First-principles data

Q: What does DFT (LDA) give for NpRh2Ge2 [I4/mmm] (+3% uniaxial strain along [001])?
A: The net magnetic moment is 0.81 μB/atom.

Task: estimate the PBEsol+SOC result for V4Cd5O12 [C2/c].
Answer: net magnetic moment 0.29 μB/atom